wurtzite-structure ZnO with 8.33% cation-site occupancy by scandium and 4.17% charge-compensating metal-site vacancies, unstressed, disorder represented by a single Zn₄₂Sc₄O₄₈ quasirandom cell by r2SCAN+rVV10 (remark: not checked against measurements) => longitudinal sound speed along c at open circuit 5.93 km/s
amorphous In-Ga-Zn oxide (In:Ga:Zn = 1:3:2), O atom (neighbours Ga at 1.91 Å (which has 4 O), Zn at 1.96 Å (4 O), Zn at 2.11 Å (4 O), In at 2.20 Å (5 O); 2.18 Å from the defect) at an O vacancy (charge +2; the missing O was bonded to 3 Ga and 1 Zn; nearest metals Ga at 2.1 Å, Ga at 2.3 Å, Ga at 2.3 Å, Zn at 2.4 Å and Ga at 3.0 Å) by LAK ΔSCF on r2SCAN geometries (remark: not checked against measurements; a learned potential made the glass; without the cell's charged background, about 0.2 eV higher per unit of positive charge) => core-level O 1s binding-energy shift (relative to its element's mean in the defect-free film) 0.67 eV
gaseous TiFCl, name: chlorofluorotitanium by G0W0@ωB97X-D3(BJ)//ωB97X-D3(BJ) (remark: not checked against measurements) => binding energy of occupied level 1 (counted from the highest, with levels of like energy grouped) 8.1 eV, binding energy of occupied level 2 (counted from the highest, with levels of like energy grouped) 9.5 eV, binding energy of occupied level 3 (counted from the highest, with levels of like energy grouped) 11.8 eV, binding energy of occupied level 4 (counted from the highest, with levels of like energy grouped) 11.8 eV, binding energy of occupied level 5 (counted from the highest, with levels of like energy grouped) 12.6 eV, binding energy of occupied level 6 (counted from the highest, with levels of like energy grouped) 14.6 eV
aqueous oxidation of the Si-Si bond of SiH2(NH2)-SiH3 (a cluster model of silicon-rich nitride) by H2O2, stepwise oxidation mechanism, 3 additional explicit waters, etchant concentration 1 mol/L by PBE0-D3(BJ)/SMD//B3LYP-D4 (remark: this method missed its lab check; no saddle was found, so a constrained structure stands in for it) => Gibbs energy of the first transition state relative to the separated reactants (Si-O forms, 25 °C) 54.9 kJ/mol
bare, unpassivated (1̄11) surface of the monoclinic polymorph of HfO₂, F atom (bonded to C; F-C 1.36 Å; one of 4 alike) of intact adsorbed hexafluorobutadiene, 0.76 nm⁻² coverage by HSE06 ΔSCF on r2SCAN+rVV10 geometries (remark: its lab check passed, but had no case like this; at best metastable, as a reacted form is lower) => core-level F 1s binding energy (from the vacuum level of the adsorbate-free surface, calibrated to one measured line) 692.14 eV
Ca-substituted polar orthorhombic ZrO₂ with Ca on 6.25% of cation sites and 3.12% of the O sites vacant to compensate it, (001) film, equibiaxial strain 0%, one SQS realization, cell contents Zr₃₀Ca₂O₆₂ by r2SCAN+rVV10 (remark: not checked against measurements; the polar phase is strongly distorted) => lattice constant a 5.221 Å, lattice constant b 5.091 Å, lattice constant c 5.136 Å
reaction TaBr₅(g) + 5/3 NH₃(g) → TaN(cr) + 1/3 N₂(g) + 5 HBr(g) by rev-vdW-DF2 (remark: this method missed its lab check, putting depositions too far uphill) => electronic reaction energy 2.69 eV, reaction free energy with each gas at 1 bar (200 °C) 0.57 eV, reaction free energy with each gas at 1 bar (300 °C) 0.25 eV, reaction free energy with each gas at 1 bar (400 °C) -0.07 eV
reaction Ir(EtCp)(cod)* → Ir(cyclo[CCH2CH2CHCHCH2CH2CH])(EtCp)* + H* on Ir(211) precovered with 7.7 CO per nm², 1.82 nm² cell, cod: 1,5-cyclooctadiene by rev-vdW-DF2 (remark: the barrier may be too high, as the path starts above the reactants' lowest state) => C-H distance in the transition state (breaking bond) 1.65 Å, magnitude of the transition state's imaginary frequency (rigid slab) 687 cm-1, net Bader charge on the adsorbate in the transition state 0.63 e, zero-point correction to the forward barrier -0.15 eV
amorphous In-Zn mixed oxide with a molar In-to-Zn ratio of 1:1, Zn atom (bonded to 4 O; 3.45 Å from the defect) at interstitial H (charge +1; as a hydroxyl; nearest metals In at 2.6 Å, In at 2.7 Å, In at 2.7 Å, In at 2.8 Å and In at 2.9 Å) by LAK on r2SCAN geometries (remark: such values missed their lab check; a learned potential made the glass) => quadrupole coupling C_Q of ⁶⁷Zn 18.1 MHz
GaAs(110) clean surface, reaction N2H4 → NHNH2* + H* (dissociative adsorption), periodic surface cell, 1.35 nm² by transition-state theory on ωB97M-V//r2SCAN+rVV10 (remark: r2SCAN+rVV10 missed its lab check on barriers) => log10 of the rate of crossing the barrier in s⁻¹ (from the gas at 1 Torr, per free site, 400 °C) -3.5, log10 of the rate constant of crossing the barrier in s⁻¹ (from the adsorbed state, 100 °C) -13.5, log10 of the rate constant of crossing the barrier in s⁻¹ (from the adsorbed state, 200 °C) -8.2, log10 of the rate constant of crossing the barrier in s⁻¹ (from the adsorbed state, 300 °C) -4.7, log10 of the rate constant of crossing the barrier in s⁻¹ (from the adsorbed state, 400 °C) -2.2
hydroxylated (111) facet of bixbyite-structured Y₂O₃ with 3.1 bridged OH groups/nm², loss peak (mostly the O-H stretch of OH bonded to three Y) in the infrared difference spectrum (after less before, reacting groups only, field normal to the surface, 20 cm-1 line width) of the step O-H* + MoO2Cl2 → O-MoO2Cl* + HCl, supercell cross-section 1.9 nm² by r2SCAN+rVV10 (remark: such values missed their lab check in r2SCAN+rVV10; the product may have lower forms) => harmonic wavenumber 3805 cm-1
cubic aluminum arsenide (AlAs) in F4̄3m, stretched along [100] with all other stress components relaxed to a constant 2 GPa hydrostatic tension, stress and strain in excess of their hydrostatic values by r2SCAN meta-GGA => distance between the Al-As neighbours that the load stretches most (at 27.5% tensile strain) 2.669 Å, distance between the Al-As neighbours that the load stretches most (at 30% tensile strain) 2.692 Å, distance between the Al-As neighbours that the load stretches most (at 32.5% tensile strain) 2.717 Å, distance between the Al-As neighbours that the load stretches most (at 35% tensile strain) 2.736 Å, distance between the Al-As neighbours that the load stretches most (at 37.5% tensile strain) 2.758 Å, distance between the Al-As neighbours that the load stretches most (at 40% tensile strain) 2.771 Å
bare InAs(110), C atom (in C6H14N; bonded to H, N and 2 C; one of 2 alike) of the adsorbed product of the step SiH3(NiPr2) → SiH3* + NiPr2*, coverage 0.64 per nm² by HSE06 ΔSCF on r2SCAN+rVV10 geometries (remark: its lab check passed, but had no case like this; the product may have lower forms) => core-level C 1s binding energy (from the vacuum level of the adsorbate-free surface, calibrated to one measured line) 289.68 eV
reaction Rh(EtCp)(chd)* → Rh(chd)* + (EtCp)* on Rh(111) precovered with 10.2 H per nm², 1.57 nm² cell, chd: 1,3-cyclohexadiene by r2SCAN+rVV10//rev-vdW-DF2 (remark: the same calculation in rev-vdW-DF2 missed its lab check on clean surfaces' barriers; the clean surface's value is doubtful; DFT didn't follow the whole path; the saddle is mainly another motion than the bond's breaking; the slab's lower magnetic state isn't used) => energy of the transition state less that on the clean surface, both relative to the gas 0.33 eV
NbN in P-6m2, dissolved Au, rich limits set by the pure elements or spontaneous vacancies, ignoring other compounds by RPBE on r2SCAN geometries (remark: not checked against measurements) => equilibrium activation energy of diffusion as an interstitial, from its most stable site (Nb-rich) 9.40 eV, equilibrium activation energy of diffusion as an interstitial, from its most stable site (N-rich) 11.30 eV
B1 lead sulfide, Ir substituting for Pb (Ir_{Pb}) by r2SCAN+rVV10 with HSE06 band edges (remark: this method missed its lab check on levels) => zero phonon line (hole capture at charge -3) 0.60 eV, relaxation energy (hole capture at charge -3) 0.47 eV, mean phonon energy (hole capture at charge -3) 14 meV, classical barrier to nonradiative capture (hole capture at charge -3) 0.01 eV
Cl on N's site beside Cl on N's site in free-standing monolayer h-BN by rev-vdW-DF2 (remark: the same atoms are lower as another defect; the conduction band edge is a weakly bound state; an unsure charge correction; such values missed their lab check) => transition level below conduction band (+2/+1) 5.42 eV, transition level below conduction band (-1/-2) -1.04 eV
m-WO₃(001)-supported Co_4 cluster (bare support), unreacted adsorbed state by DFT (PBEsol) (remark: the same calculation in r2SCAN+rVV10 missed its lab check; an atom lies within the surface; the heaped form may be barely stable, or a saddle) => energy of the heaped or upright form less the flat-lying form 0.77 eV
amorphous In-Ga-Zn oxide (In:Ga:Zn = 3:2:1), O atom (bonded to 2 In and 1 Ga; 3.05 Å from the defect) at an O vacancy (charge 0; the missing O was bonded to 3 In and 1 Ga; nearest metals In at 1.9 Å, In at 2.1 Å, In at 2.4 Å, Ga at 2.4 Å and Ga at 3.7 Å) by r2SCAN meta-GGA (remark: such values missed their lab check; a learned potential made the glass; it may ionize in a larger cell) => quadrupole coupling C_Q of ¹⁷O 5.06 MHz, field-gradient asymmetry η 0.44
cation–anion co-doped tetragonal Hf₀.₅Zr₀.₅O₂ (P42/nmc) with La on 6.25% of cation sites and Cl on 3.12% of anion sites, unstressed, disorder represented by a single Hf₁₅Zr₁₅La₂O₆₂Cl₂ quasirandom cell by r2SCAN+rVV10 (remark: not checked against measurements; the tetragonal cell is distorted, and is tetragonal only on average) => shortest edge of the pseudocubic cell 5.148 Å, middle edge of the pseudocubic cell 5.192 Å, longest edge of the pseudocubic cell 5.238 Å
amorphous In-Zn oxide (In:Zn = 1:2), O atom (neighbours Zn at 1.90 Å (which has 4 O), Zn at 1.92 Å (4 O), Zn at 1.96 Å (4 O), Zn at 2.16 Å (4 O); 3.8 Å from the defect) at an O vacancy holding one H (charge -1; as H on metal; the missing O was bonded to 2 In and 2 Zn; nearest metals Zn at 1.9 Å, In at 1.9 Å, Zn at 2.4 Å, In at 2.6 Å and Zn at 3.0 Å) by HSE06 on r2SCAN geometries (remark: such values missed their lab check; a learned potential made the glass; it may ionize in a larger cell; metals trap two of the electrons, and in HSE06 such forms are almost never as stable as charge +1) => quadrupole coupling C_Q of ¹⁷O 3.14 MHz, field-gradient asymmetry η 0.49
post-reactive complex for YCl₃ + SiH₂I₂ → YCl₂I + SiH₂ClI (ligand exchange, gas phase), singlet state by ωB97X-D3(BJ) => Y-Cl distance (bond that the reaction breaks) 2.92 Å, Y-Cl Mayer bond order (bond that the reaction breaks) 0.24, Si-I distance (bond that the reaction breaks) 3.96 Å, Si-I Mayer bond order (bond that the reaction breaks) 0.03, Y-I distance (bond that the reaction forms) 2.80 Å, Y-I Mayer bond order (bond that the reaction forms) 0.98
Pb(H₃SiO₄)(H₂O)₃+ + H₃SiO₄- = Pb(H₃SiO₄)₂(H₂O)₂ + H₂O (aqueous), ligand, in any protonation state: silicate by ωB97M-V/SMD//B3LYP-D4 with 12 explicit outer waters (remark: this method missed its lab check; the method's mean absolute error on like measurements is 2.5 log units) => log10 of the binding constant at 25 °C 4.6, standard Gibbs energy of reaction at 25 °C -26.1 kJ/mol
a-In–Ga–Zn–O with cation ratio In:Ga:Zn = 1:2:1, O atom (bonded to 2 Ga and 1 Zn; 2.60 Å from the defect) at interstitial H (charge -1; as H on metal; nearest metals Ga at 1.5 Å, Zn at 2.3 Å, Ga at 3.1 Å, Ga at 3.2 Å and Ga at 3.2 Å) by HSE06 on r2SCAN geometries (remark: such values missed their lab check; a learned potential made the glass; usually not the lowest form at this charge) => quadrupole coupling C_Q of ¹⁷O 4.90 MHz
amorphous In-Zn oxide (In:Zn = 5:1), O atom (neighbours Zn at 2.06 Å (which has 4 O), In at 2.17 Å (5 O), In at 2.22 Å (6 O), In at 2.33 Å (5 O); 2.49 Å from the defect) at an O vacancy (charge 0; the missing O was bonded to 3 In and 1 Zn; nearest metals In at 2.1 Å, Zn at 2.1 Å, In at 2.1 Å, In at 2.4 Å and In at 3.8 Å) by r2SCAN with half a core hole (remark: such values missed their lab check; a learned potential made the glass; it may ionize in a larger cell) => shift of the onset of the O K-edge absorption (relative to the same atom without the defect) -0.33 eV, shift of the centroid of the O K-edge absorption (relative to the same atom without the defect) -0.55 eV
Si₃₂C₁₆O₄₈H₃₂ model of organosilicate glass (SiCOH) in which one bridge in four is CH₂, reaction Si-C + CH3OH → Si-OCH3 + H-C of one molecule with one Si-C bond, for one 1.84 Å Si–C bond selected for low product energy, attacked Si coordinated by 3 O and 1 C, leaving C by 2 H and 2 Si, at 106°, 111° and 117° to the breaking bond by transition-state theory on r2SCAN+rVV10 (remark: not checked against measurements; the glass is a bond-switching model; may be several orders of magnitude too high; no tunnelling or back reaction) => log10 of the rate constant in s⁻¹ (once the molecule is beside the bond, 25 °C) -25.5, log10 of the rate per bond in s⁻¹ (in equilibrium with the gas at 1 bar, 25 °C) -25.5
amorphous Ga-Zn oxide (Ga:Zn = 1:2), Zn atom (bonded to 5 O; to 4 O without the defect; 2.71 Å from the defect) at interstitial H (charge +1; as a hydroxyl; nearest metals Ga at 2.4 Å, Zn at 2.5 Å, Zn at 2.5 Å, Zn at 2.7 Å and Zn at 2.7 Å) by LAK on r2SCAN geometries (remark: such values missed their lab check; a learned potential made the glass; includes a lasting rearrangement of the glass; the sign means little, as η is near 1) => quadrupole coupling C_Q of ⁶⁷Zn -12.1 MHz
Si on Ga's site with added H near the interface of Al2O3 on cation-terminated In0.5Ga0.5As(001), 3.7 Å into In₀.₅Ga₀.₅As from interface 1 (cation-terminated top (001) face of In₀.₅Ga₀.₅As, in contact with Al₂O₃) by r2SCAN meta-GGA (remark: one site in one model; shallow levels aren't counted; the passivant doesn't stay bonded at the defect; includes a wider rearrangement of the stack) => stable charge across the gap of In0.5Ga0.5As 2 e
a Si dangling bond (backed by two Si and one O) near the interface of Al2O3 on Si(001), 0.6 Å into the Si from interface 1, the upper (001) face of Si against Al2O3, total charge 0, reaction: Si-H + NH3 → Si-NH2 + H2 by RPBE (remark: one path at one site in one model; the bonds that change differ from those named; the products have a lower arrangement; not checked against measurements) => energy of the final state relative to the neutral passivated site alone and NH3 in the gas 1.46 eV
2H-molybdenum ditelluride in P6₃/mmc, Sn substituting for Mo (Sn_{Mo}) by HSE06 hybrid DFT => distance from the Sn atom to its nearest neighbour, Te (charge -2) 2.82 Å, displacement of the Sn atom from the lattice site (charge -2) 0.20 Å
rutile titanium dioxide, Au substituting for Ti (Au_{Ti}), magnetic moment 1 μB in charge state 0 and 0 μB in charge state -1, metastable configuration in charge states 0 and -1 by HISS + one-dimensional multiphonon theory with HSE06 coupling (remark: one charge is never the lowest (negative U); depends on the cell's size; the host also self-traps holes; a lower state was found; other routes probably dominate; depends on where the coupling is taken; such values missed their lab check badly, and real capture can be far faster) => direct multiphonon capture cross-section at 300 K (hole capture at charge -1) 1.5e-22 cm²
OH-terminated α-cristobalite SiO₂(101) (4.9 single silanols/nm²), etch step (*O)2SiF2 + HF(g) + NH3(g) → (*O)SiF3 + *OH + NH3(g) (HF breaking the Si-O back bond, with NH3 as the proton's relay; once the site has reacted with 1 HF), 1.63 nm^2 surface supercell by rev-vdW-DF2//r2SCAN+rVV10 (remark: r2SCAN+rVV10 missed its lab check on barriers; a higher saddle may lie on the way) => activation barrier (from the adsorbed state) 0.75 eV, transition-state energy (relative to the separated reactants) -0.90 eV, reverse barrier (from an intermediate) 0.49 eV, overall barrier (largest rise from any state to a later one, desorption included) 1.34 eV